Simulation summary

Q: What does LDA give for the (101) surface of Cu2ZnBr4 (space group I-42m) (14.9 Å film) (remark: doubtful: it includes the strain energy of another functional's geometry)?
A: The specific surface energy is 0.24 J/m2.

Task: estimate the HSE03 result for a hexagonal Pd6Ge2As(10-10) slab (space group P-62m, #189) (5.9 Å slab) (remark: doubtful: it includes the strain energy of another functional's geometry).
Answer: specific surface energy 1.35 J/m2

Q: What does r2SCAN+SOC give for a monoclinic Au3GaSn(010) slab (space group P2_1/m, #11) (4.2 Å slab) (remark: doubtful: it includes the strain energy of another functional's geometry)?
A: The specific surface energy is 0.65 J/m2.

Task: estimate the r2SCAN+rVV10 result for a cubic Ni6Zn2C(111) slab (space group Fm-3m, #225) (16.6 Å slab).
Answer: specific surface energy 2.47 J/m2

Q: What does MS1 give for a monoclinic AgSbSe3(100) slab (space group C2/m, #12) (13.6 Å slab) (remark: doubtful: it includes the strain energy of another functional's geometry)?
A: The specific surface energy is 0.21 J/m2.

Task: estimate the HSE06 result for a hexagonal Mg3Y2Cu(10-10) slab (space group P6_3/mmc, #194) (10.2 Å slab) (remark: doubtful: it includes the strain energy of another functional's geometry).
Answer: specific surface energy 0.92 J/m2

Task: estimate the r2SCAN+SOC result for the (010) surface of Y2Rh2Zn (space group C2/c) (8.0 Å film) (remark: doubtful: it includes the strain energy of another functional's geometry).
Answer: specific surface energy 1.49 J/m2

Q: What does SCAN+rVV10 give for a rhombohedral ZrInSeS(11-20) slab (space group R3m, #160) (7.2 Å slab) (remark: doubtful: it includes the strain energy of another functional's geometry)?
A: The specific surface energy is 0.69 J/m2.